According to rSCAN, ordered NaBr0.5Cl0.5 [P4/mmm] has a mean electron effective mass of 0.36 m_e.
According to DFT-PBEsol, B2AsSb [R3m] has a mean electron effective mass of 0.30 m_e.
According to AM05, GaAl2BN4 [I-42m] has a mean electron effective mass of 0.38 m_e.
According to GFN1-xTB (tight binding), 3C-SiC [F-43m] (+2% uniaxial strain along [110]) has a mean electron effective mass of 0.44 m_e. Experimentally, unstrained SiC (zincblende, F-43m) has an electron mass of 0.31 m_e.
According to revTPSS, ordered Ga0.5Al0.5N [P3m1] has a mean electron effective mass of 0.22 m_e.
According to DFT-r2SCAN, zinc-blende BP [F-43m] (+2.4% biaxial strain in the (001) plane) has a mean electron effective mass of 0.30 m_e. Experiment gives unstrained BP (zincblende, F-43m) an electron mass of 0.67 m_e (300 K).
According to DFT (LDA), HfSiC2 [R3m] (remark: doubtful) has a mean electron effective mass of 0.65 m_e.
At the DFT-r2SCAN level, β-Li3Sb (strained +1.8% in shear between [001] and [110]) (remark: doubtful: differences from other cells or methods may come from unequal k-meshes, smearings or other settings) shows a mean electron effective mass of 0.36 m_e.
According to DFT-PBEsol, beta-NaN3 (10 GPa) has a mean electron effective mass of 1.28 m_e.
At the DFT-PBE level, antifluorite Li2Se [Fm-3m] (+1.6% uniaxial strain along [001], other dimensions held) shows a mean electron effective mass of 0.38 m_e.
At the RPBE+D3 level, BeTe [F-43m] shows a mean electron effective mass of 0.29 m_e.
At the DFT (LDA) level, ordered ZnS0.5Te0.5 [R3m] (uniaxial strain ε = -1.5% along [0001]) shows a mean electron effective mass of 0.12 m_e.
At the DFT-PBE level, GaB3P4 [P-43m] shows a mean electron effective mass of 0.25 m_e.
According to DFT-PBEsol, matlockite-type BaFBr has a mean electron effective mass of 0.51 m_e.
At the DFT (LDA) level, hexagonal La2O2S (4 GPa) shows a mean electron effective mass of 0.90 m_e.
At the TASK level, NaCl-type CsF (3 GPa) shows a mean electron effective mass of 0.56 m_e.
At the SCAN level, ordered In0.5Al0.5P [P3m1] ((0001) in-plane biaxial strain of -1.5%) shows a mean electron effective mass of 0.36 m_e.
At the DFT-PBEsol level, ordered Ga0.25Al0.75As [P-4m2] (remark: doubtful) shows a mean electron effective mass of 0.32 m_e.
According to mBJ, β-cristobalite SiO2 [I-42d] has a mean electron effective mass of 0.65 m_e. Experimentally, SiO2 (amorphous) has an electron mass of 0.5 m_e (film, tunnelling effective mass, thermally grown thin oxide, Fowler-Nordheim tunnelling).
At the DFT-r2SCAN level, CaF2 [Fm-3m] (at 8 GPa) shows a mean electron effective mass of 0.57 m_e.
At the DFT-PBEsol level, marcasite FeS2 [Pnnm] (10 GPa) shows a mean electron effective mass of 1.43 m_e.
At the TPSS level, 3R-AgInO2 (remark: doubtful: the gap is so narrow that the bands may be inverted) shows a mean electron effective mass of 0.29 m_e.
At the AM05 level, ordered Ge0.5Si0.5C [P-4m2] shows a mean electron effective mass of 0.30 m_e.
According to r²SCAN+rVV10, HfSn3O8 [Immm] has a mean electron effective mass of 0.28 m_e.